Calculated properties

* Fe1 Mn1 O5 Si1 (#58): r²SCAN+U shear modulus 59 GPa, Young's modulus 151 GPa
* ordered Ba0.5Sr0.5O (#166), O_i center: the study of a defect (r²SCAN, against HSE06's band edges) defect's formation energy in mid-gap, under the growth that favours it 1.15 eV, interstitial's formation energy in mid-gap, from its element 0.05 eV
* Ca1 O6 Sc4 (#63): r²SCAN magnetic moment 0.00 μB per atom
* As1 S1 Sc2 (#166), (10-14) surface: RPBE adsorption energy of N by RPBE 0.84 eV
* TbDy (P-6m2), (0001) surface: r²SCAN (remark: on the Dy side of (0001), with the saddle 0.25 eV below the gas) barrier to splitting gaseous NH3 in r2SCAN 0.00 eV
* Rb2Sn3O7 (P-1): G0W0 with the Bethe-Salpeter equation (from r²SCAN) calculated optical gap by G0W0 and the Bethe-Salpeter equation 4.06 eV, energy of the lowest direct exciton by G0W0 and the Bethe-Salpeter equation 4.08 eV, calculated binding energy of the exciton that the optical gap counts 0.64 eV
* Al2 Ge1 Mg1 N4 (#31), neutral v_N center: r²SCAN with the RPA's correction energy of a vacancy of N with the RPA's correction 4.88 eV
* La2 N1 Sb1 (#64): r²SCAN+rVV10 density 6.41 g/cm³, energy above competing phases -42 meV/atom, cohesive energy 5.62 eV/atom
* Ba3VO5 (I4/mcm), (101) surface: r²SCAN+U+rVV10 (remark: may be polar) surface energy 0.88 J/m²
* B4 Cr1 Ni2 (#71), (001) surface: RPBE adsorption energy of H by RPBE 0.01 eV
* Bi8In3AlNb4O28 (P2/m): HSE06 formation energy -1.81 eV per atom
* La2Ni4ZnSi3 (P4mm): r²SCAN (remark: the magnetic order is undecided) largest atomic moment 0.37 μB, magnetisation 0.06 T, size of the spin polarisation at Fermi level 14 %, lead of parallel spins over the best other order 0.0 meV per magnetic atom
* Bi2 La4 Te1 (#122), (100) surface: r²SCAN surface energy 0.75 J/m²
* Nb5 O17 Sr5 (#58), neutral v_O center: r²SCAN change of the net moment by a vacancy 0.00 μB
* Nb3 Ti5 (#25): r²SCAN density 6.08 g/cm³, energy above competing phases 54 meV/atom, cohesive energy 5.29 eV/atom, states at Fermi level 1.14 per eV per atom
* Cd2TiO4 (Fd-3m), neutral O vacancy: r²SCAN change of the net moment by a vacancy 0.00 μB
* Ge4 Ir3 (#12), (310) surface: r²SCAN surface energy 1.35 J/m²
* Ce2 O7 Y2 (#227): r²SCAN density 5.93 g/cm³, energy above competing phases 173 meV/atom, cohesive energy 6.89 eV/atom
* Ni1 Si1 V1 (#62): r²SCAN mean surface energy of the equilibrium shape 2.36 J/m², share of the equilibrium shape on its main form of face 39 %, flatness of the equilibrium shape 1.02, elongation of the equilibrium shape 1, sphericity of the equilibrium shape 0.95, formation energy of a 5 nm particle -0.390 eV per atom
* La4 Mg1 (#139), (105) surface: r²SCAN work function 3.16 eV
* Ca1 Rh1 Sr2 (#62): r²SCAN density 3.83 g/cm³, energy above competing phases 24 meV/atom, cohesive energy 2.99 eV/atom, states at Fermi level 0.54 per eV per atom
* Ga2 Ge1 S4 (#12): HSE06 calculated band gap 0.61 eV
* Ba1 O5 Zr2 (#62): HSE06 with spin-orbit coupling where it matters, at 300 K density-of-states mass of the electrons in HSE06 3.89 mₑ
* Se1 Si1 (#53): r²SCAN+rVV10 volume 26.5 Å³ per atom
* Ga2 Se1 Si1 (#122): HSE06 formation energy -0.31 eV per atom
* Ga5 Rh2 Sc5 (#71): r²SCAN elongation of the equilibrium shape 1.14, flatness of the equilibrium shape 1.03, share of the equilibrium shape on its main form of face 20 %, mean surface energy of the equilibrium shape 1.467 J/m², formation energy of a 5 nm particle -0.594 eV per atom, sphericity of the equilibrium shape 0.96
* zinc-blende InP, (311) surface: r²SCAN+rVV10 (remark: may be polar) surface energy 1.03 J/m²; vs measured: InP (F-43m): surface energy = 0.86 J/m² (single crystal, (110) face, indentation bend fracture)
* Ga15 O32 Zn8 Zr1 (#166): r²SCANh magnetic moment 0.00 μB per atom
* Co1 Ge1 V1 (#62): r²SCAN energy of the cheapest swap of two unlike atoms 1.83 eV
* Rb2Cu2ZrTe4 (C222): r²SCAN+rVV10 bulk modulus 28 GPa
* B2 YZn, (110) surface: r²SCAN surface energy 1.17 J/m²
* Al4 Co1 Gd2 Ge2 (#139): r²SCAN bulk modulus 97 GPa